Simulation summary

We ran r2SCAN+rVV10 on YSbSe4 (Pmn21) and found that its volume is 27.1 Å³/atom.
We ran a learned potential, on a structure that it relaxed and DFT didn't on double perovskite Sr2MnMoO6 (P2_1/c) (partner: GaAs(110)) and found that its work of adhesion to GaAs(110) by a learned potential, on a structure that it relaxed and DFT didn't is 0.66 J/m², its wetting ratio with GaAs(110) by a learned potential, on a structure that it relaxed and DFT didn't is 0.31 and its energy of the interface with GaAs(110) by a learned potential, on a structure that it relaxed and DFT didn't is 1.26 J/m².
When Cs3NaRu2O8 (P-3m1) is calculated with r²SCAN, the largest atomic moment is 0.78 μB, the magnetisation is 0.00 T and the lead of parallel spins over the best other order is -3 meV per magnetic atom.
When monoclinic MgNiO(BO3) (P2_1/c) is calculated with r2SCAN+U, the shear modulus is 72 GPa and the Young's modulus is 187 GPa.
We ran r2SCAN+U on monoclinic VO(OH) (Pc) and found that its lead of the best altermagnetic order over the best other is -34.8 meV per magnetic atom.
When the (1 0 0) orthorhombic FeBi3 surface (Pnma) is calculated with r2SCAN+rVV10, the work function is 3.95 eV.
We ran r²SCAN on monoclinic SrCaMnGeO6 (Pc) (remark: the magnetic order is undecided) and found that its magnetic moment is 0.30 μB/atom.
We ran r²SCAN on triclinic BaLaSn2N3 (P1) and found that its volume is 25.2 Å³/atom.